According to DFT-HSE06, ZnSbO3F (space group P-1) has a calculated minimum direct energy gap of 3.25 eV and a calculated band gap in the presence of spin-orbit coupling of 3.20 eV.